First-principles data

When GaMnCu2S4 (space group I-42m, tetragonal) is calculated with r2SCAN, the states at the Fermi level per eV per atom of its element (Cu 3d) is 0.60, the states at the Fermi level per eV per atom of its element (Mn 3d) is 0.29, the states at the Fermi level per eV per atom of its element (Ga 4s) is 0.006, the states at the Fermi level per eV per atom of its element (Ga 4p) is 0.029 and the states at the Fermi level per eV per atom of its element (S 3p) is 0.41.